r2SCAN predicts that K₃PtH₅ (P4/mbm, #127) has a mass per unit volume of 3.41 g/cc, an energy above the convex hull of competing phases of 4 meV atom⁻¹ and an energy of cohesion of 2.65 eV/atom. r2SCAN+rVV10 gives MgAlO(PO₄) (P2₁/c, #14) a mass per unit volume of 2.74 g/cc, an energy above the convex hull of competing phases of 11 meV atom⁻¹ and an energy of cohesion of 5.90 eV/atom. As measured, MgAlO(PO4) (α, monoclinic) has a density of 2.71 g/cm³ (calculated from X-ray cell). r2SCAN predicts that Mg2GeO4 (P-3m1) has a mass per unit volume of 4.00 g/cc, an energy above the convex hull of competing phases of 72 meV atom⁻¹ and an energy of cohesion of 5.16 eV/atom. In experiments on Mg2GeO4 (olivine, Pnma), the density is 4.018 g/cm³ (298 K). r2SCAN predicts that KGeON (Pca2₁, #29) has a mass per unit volume of 3.88 g/cc, an energy above the convex hull of competing phases of -66 meV atom⁻¹ and an energy of cohesion of 4.26 eV/atom. r2SCAN predicts that spinel Lu₂MnSe₄ has a mass per unit volume of 6.45 g/cc, an energy above the convex hull of competing phases of 1 meV atom⁻¹ and an energy of cohesion of 4.91 eV/atom. r2SCAN+rVV10 gives CdI2-type SiS2 (P-3m1) a mass per unit volume of 2.79 g/cc, an energy above the convex hull of competing phases of 98 meV atom⁻¹ and an energy of cohesion of 4.31 eV/atom. As measured, SiS2 (Ibam) has a cohesive energy of 4.21 eV per atom (heats of formation). As measured, SiS2 (orthorhombic, Ibam) has a density of 2.02 g/cm³. r2SCAN+rVV10 gives GeAs₂Te₄ (R3̄m, #166) (NSP calculation) a mass per unit volume of 6.22 g/cc and an energy of cohesion of 2.88 eV/atom. Experiment gives GeAs2Te4 (trigonal, R-3m) a density of 6.26 g/cm³ (X-ray density). PBEsol predicts that Cr₇Re₆ (R3̄m, #166) has a mass per unit volume of 14.91 g/cc, an energy above the convex hull of competing phases of -22 meV atom⁻¹ and a N(E_F) of 0.86 per eV per atom. r2SCAN predicts that AgCd₂F₅ (P3m1, #156) has a mass per unit volume of 5.98 g/cc, an energy above the convex hull of competing phases of 79 meV atom⁻¹ and an energy of cohesion of 3.26 eV/atom. r2SCAN+U+rVV10 predicts that K₆Na₂MnMo₆O₂₄·12H₂O (R3̄m, #166) has a mass per unit volume of 2.88 g/cc and an energy above the convex hull of competing phases of 2 meV atom⁻¹. r2SCAN gives lithia (Fm3̄m, #225) a mass per unit volume of 2.08 g/cc, an energy above the convex hull of competing phases of -734 meV atom⁻¹ and an energy of cohesion of 3.98 eV/atom. In the lab, it shows a density of 2.01 g/cm³ (fluorite, X-ray) and a cohesive energy of 4.16 eV per atom. r2SCAN gives CdGaSbS (R3m, #160) a mass per unit volume of 5.13 g/cc, an energy above the convex hull of competing phases of 13 meV atom⁻¹ and an energy of cohesion of 2.86 eV/atom. r2SCAN gives Cu₁₃Ga₂ (P1̄, #2) a mass per unit volume of 9.03 g/cc, an energy above the convex hull of competing phases of 13 meV atom⁻¹, an energy of cohesion of 3.80 eV/atom and a N(E_F) of 0.285 per eV per atom. r2SCAN+U+rVV10 predicts that copper(II) hexafluorotitanate (P1̄, #2) has a mass per unit volume of 3.89 g/cc and an energy above the convex hull of competing phases of -25 meV atom⁻¹. r2SCAN+rVV10 predicts that Sc₂TeS₂ (Immm, #71) has a mass per unit volume of 3.77 g/cc, an energy above the convex hull of competing phases of 25 meV atom⁻¹ and an energy of cohesion of 5.35 eV/atom. r2SCAN gives BiMoO₄ (Cmcm, #63) a mass per unit volume of 7.54 g/cc, an energy above the convex hull of competing phases of 8 meV atom⁻¹, an energy of cohesion of 5.04 eV/atom and a N(E_F) of 0.19 per eV per atom. r2SCAN+rVV10 gives MgZn₂O₃ (Imm2, #44) a mass per unit volume of 4.80 g/cc, an energy above the convex hull of competing phases of 55 meV atom⁻¹ and an energy of cohesion of 4.35 eV/atom. r2SCAN+rVV10 gives ZrSnTe₄ (Cmc2₁, #36) a mass per unit volume of 6.20 g/cc, an energy above the convex hull of competing phases of 7 meV atom⁻¹ and an energy of cohesion of 3.85 eV/atom. r2SCAN gives Li₃Ca₂SbO₆ (C2/m, #12) a mass per unit volume of 3.90 g/cc, an energy above the convex hull of competing phases of 4 meV atom⁻¹ and an energy of cohesion of 4.79 eV/atom. r2SCAN+rVV10 predicts that Sr5Ca3Si4 (Pm) has a mass per unit volume of 3.03 g/cc, an energy above the convex hull of competing phases of 4 meV atom⁻¹ and an energy of cohesion of 3.51 eV/atom. r2SCAN gives BaRhSn (P2₁/c, #14) a mass per unit volume of 6.77 g/cc, an energy above the convex hull of competing phases of -27 meV atom⁻¹, an energy of cohesion of 4.23 eV/atom and a N(E_F) of 0.51 per eV per atom. r2SCAN predicts that La₄AuIn₁₂ (Im3̄m, #229) has a mass per unit volume of 7.88 g/cc, an energy above the convex hull of competing phases of 4 meV atom⁻¹, an energy of cohesion of 3.41 eV/atom and a N(E_F) of 0.44 per eV per atom. r2SCAN gives Tc2Fe4Ga2C (P4/mmm) a mass per unit volume of 8.46 g/cc, an energy above the convex hull of competing phases of 110 meV atom⁻¹, an energy of cohesion of 4.97 eV/atom and a N(E_F) of 0.54 per eV per atom. r2SCAN gives TaCu3 (P4/mmm) a mass per unit volume of 11.76 g/cc, an energy above the convex hull of competing phases of 90 meV atom⁻¹, an energy of cohesion of 4.82 eV/atom and a N(E_F) of 0.64 per eV per atom.